Task: estimate the CCSD(T)//PBE0-D3(BJ) result for the gas-phase reaction BiMe3 + HF → BiMe2F + CH4 (remark: not checked against measurements).
Answer: heat of reaction at 298 K (ΔH, negative if exothermic) -70.0 kJ mol⁻¹

Q: What does ωB97M-V//ωB97X-D3(BJ) give for the dissociation of rearranged YI2(OH)⁺ into YI(OH)⁺ and I in the gas phase (remark: not checked against measurements)?
A: The energy change on dissociation at 0 K is 1.21 eV.

Q: What does HSE06-D3(BJ)//r²SCAN+rVV10 give for the reaction ScI2* + F* + SiI4(g) → ScI3* + SiFI3(g) at a top Sc atom (originally bonded to 5 F) on ScF3(100) at its fivefold site (1.62 nm² cell) (remark: not checked against measurements; a state may be metastable)?
A: The reaction energy of the ligand's uptake is 0.72 eV.

Q: What does r²SCAN ΔSCF give for a Sn–Sn defect pair (SnHf–SnHf) in monoclinic HfO2 (charge 0, atom: Sn with 7 O at 2.04 to 2.41 Å, part of the defect) (remark: such values missed their lab check, which had only other elements)?
A: The Sn 3d core-level shift with respect to Sn_Hf in the 0 charge state is -0.07 eV, the initial-state component of the Sn 3d XPS chemical shift, referenced to tin substituting for hafnium in the 0 charge state is -0.08 eV and the final-state screening term in ΔE_B(Sn 3d) relative to Sn_Hf(q = 0) is 0.01 eV.

Task: estimate the r²SCAN with HSE06 band edges result for Si-site Nb (NbSi) in sinoite (Si2ON2) (remark: less sure for a partly filled d or f shell; a charge may not be stable; an unsure finite-size correction; the carriers may be the host's own; the host's gap may be too narrow; this method missed its lab check).
Answer: triple acceptor level (−2/−3) above E_v 6.45 eV and triple acceptor level (−2/−3) below E_c 0.16 eV

Task: estimate the DFT-LDA result for a bilayer of α-In2Se3-type In2S3 (fourfold side down) sliding from AbBcA BcCaB to AbBcA CaAbC stacking (sites lettered from the bottom, anions in capitals) (remark: not checked against measurements; rough, as the gap is nearly or fully closed; a layer's own planes slip at some shifts, so it may keep its form only by symmetry; a change to the β form may be easier than sliding).
Answer: sliding barrier (out of AbBcA BcCaB stacking) 22.82 meV per unit cell, sliding barrier per area (out of AbBcA BcCaB stacking) 1.802 meV/Å² and sliding barrier (out of AbBcA CaAbC stacking) 20.30 meV per unit cell

Task: estimate the RPBE//r²SCAN+rVV10 result for the reaction Hf* + 4 F* + 3 HNMe2(g) → Hf vacancy + HfF(NMe2)3(g) + 3 HF(g) at a top Hf atom (originally bonded to already come out onto the surface, 6.3 Å from its site, and has 6 F) on fluorinated m-HfO2(-111) with 18.3 F/nm² (in a rebuilt form of the surface, 1.31 nm² cell) (remark: r2SCAN+rVV10 missed its lab check on which materials etch; the surface has many rebuilt forms, and lower ones may exist; the surface is metastable, as it has a lower form).
Answer: overall reaction energy per atom removed 4.80 eV

Q: What does r²SCAN+rVV10 give for an O atom (in O3Ru; bonded to Ru, and to 2 Al and Ru of the surface) of reacted RuO4 (split into O2Ru (on Al and Ru) and 2 × O (on Al and Ru)) on bare RuAl(110) surface (coverage 1.00 per nm²) (remark: other products may be lower)?
A: The O–Ru bond length is 2.28 Å, the d_min(O_ads–Al_surf) is 1.85 Å, the longest adsorbate–surface O–Al bond is 1.86 Å, the distance from adsorbate O to the bonded surface Ru atom is 2.27 Å and the vertical offset Δz from the highest non-H atom of the pre-adsorption surface is 1.2 Å.